Simulation summary

Calculations on a 2D slab of ZrVSe2Te2 with DFT (LDA) (remark: doubtful) yield a work function of 4.9 eV.
With DFT (PBE), we obtain for a 2D slab of TeMoO6 (keeping the WMoO6 lattice) (remark: doubtful) a work function of 9.4 eV.
With DFT (PBEsol), we obtain for a 2D slab of WTe2 a work function of 4.4 eV.
With DFT (PBEsol), we obtain for a 2D slab of NiO (keeping the SnO lattice) a work function of 5.0 eV.
Calculations on a 2D slab of ReSSe with DFT (r2SCAN) (remark: doubtful: the run may have ended in a false, metastable or unconverged electronic or spin state) yield a work function of 4.2 eV.
With DFT (PBEsol), we obtain for a sheet of Hf3S2Se2Te2 a work function of 4.9 eV.
With DFT (PBEsol), we obtain for a 2D slab of NbS2 (keeping the MoS2 lattice) a work function of 5.9 eV.
With PBE+SOC, we obtain for a 2D slab of HfMoS4 (strained +2.25% along both in-plane axes) a work function of 6.2 eV.
With DFT (LDA), we obtain for a 2D slab of Zn2In2S5 (strained +3% along both in-plane axes) (remark: doubtful) a work function of 4.3 eV.
With DFT (PBE), we obtain for a 2D slab of MoS2 a work function of 5.1 eV.
Calculations on a 2D slab of GeBiGaTe4 (keeping the GeBiSbTe4 lattice) with DFT (PBEsol) (remark: doubtful) yield a work function of 4.5 eV.
Calculations on a 2D slab of HfMoSe4 with DFT (LDA) yield a work function of 5.9 eV.
With DFT (PBE), we obtain for a 2D slab of CdSiSeTe2 (uniaxial strain ε_yy = -0.5%, y in-plane and ⊥ shortest lattice vector) (remark: doubtful) a work function of 4.7 eV.
Calculations on a 2D slab of MoReSe4 (keeping the MoReS4 lattice) with DFT (PBEsol) yield a work function of 4.3 eV.
Calculations on a sheet of TiSTe (-2% biaxial strain in its plane) with DFT (PBE) (remark: doubtful) yield a work function of 5.1 eV.
With rev-vdW-DF2, we obtain for a sheet of NbSn2SSe5 (remark: doubtful) a work function of 5.6 eV.
Calculations on a 2D slab of Zr2TaNbS4Se4 (strained +1.5% along both in-plane axes) with DFT (PBEsol) (remark: doubtful) yield a work function of 5.3 eV.
Calculations on a 2D slab of ZrSnSe4 with DFT (r2SCAN) (remark: doubtful) yield a work function of 6.2 eV.
With DFT (PBEsol), we obtain for a 2D slab of SnWS2Se2 (remark: doubtful) a work function of 5.3 eV.
With DFT (PBE), we obtain for a 2D slab of HfSnSe4 a work function of 5.7 eV.
Calculations on a 2D slab of IrAsI with DFT (PBE) (remark: doubtful) yield a work function of 4.3 eV.
With DFT (PBE), we obtain for a 2D slab of C (strained +2.4% along both in-plane axes) a work function of 4.4 eV.
Calculations on a 2D slab of CrNbSe4 (strained -1.2% along both in-plane axes) with hybrid DFT (HSE06) (remark: doubtful: this k-mesh is coarse for a metal) yield a work function of 5.2 eV.
Calculations on a 2D slab of V2GeO2 with WC yield a work function of 5.4 eV.